ωB97M-V//ωB97X-D3(BJ) run on gaseous ReOF5, name: pentafluorooxorhenium (remark: not checked against measurements) finished: vertical IE = 14.55 eV, adiabatic ionization potential = 12.89 eV, electron affinity (vertical) = 4.30 eV, adiabatic electron affinity E_ea = 4.68 eV, anion vertical detachment energy = 5.15 eV
r²SCAN-D4//ωB97X-D3(BJ) run on gaseous TiBr4, name: titanium tetrabromide finished: vertical IE = 10.10 eV
PBE0-D3(BJ)//ωB97X-D3(BJ) run on gaseous VOCl, name: chlorooxovanadium (remark: not checked against measurements) finished: vertical IE = 9.43 eV, adiabatic ionization potential = 8.84 eV, electron affinity (vertical) = 1.70 eV, adiabatic electron affinity E_ea = 1.82 eV, anion vertical detachment energy = 1.94 eV
ωB97M-V//ωB97X-D3(BJ) run on gaseous Zn(NEt2), name: (diethylamido)zinc (remark: not checked against measurements) finished: vertical IE = 7.33 eV, electron affinity (vertical) = 1.05 eV, adiabatic electron affinity E_ea = 1.34 eV, anion vertical detachment energy = 1.67 eV
ωB97M-V//ωB97X-D3(BJ) run on gaseous NiCl2(OH2), name: aquadichloronickel (remark: not checked against measurements) finished: vertical IE = 10.63 eV, electron affinity (vertical) = 2.02 eV, adiabatic electron affinity (optimised anion fragmented but still loosely held together) = 2.56 eV, VDE (anion optimizes to a loose complex of fragments) = 3.49 eV
PBE0-D3(BJ)//ωB97X-D3(BJ) run on gaseous Ge(O)Me, name: methyloxogermanium (remark: not checked against measurements) finished: vertical IE = 9.03 eV, adiabatic ionization potential = 8.07 eV, electron affinity (vertical) = 1.71 eV, adiabatic electron affinity E_ea = 1.95 eV, anion vertical detachment energy = 2.01 eV
ωB97M-V//ωB97X-D3(BJ) run on gaseous PFCl, name: chlorofluorophosphorus (remark: not checked against measurements) finished: vertical IE = 8.80 eV, adiabatic ionization potential = 8.58 eV, electron affinity (vertical) = 0.95 eV, adiabatic electron affinity E_ea = 1.22 eV, anion vertical detachment energy = 1.44 eV
ωB97M-V//ωB97X-D3(BJ) run on gaseous ZnEt2(NCMe), name: (acetonitrile)diethylzinc (remark: not checked against measurements) finished: vertical IE = 7.89 eV, adiabatic ionization potential = 7.04 eV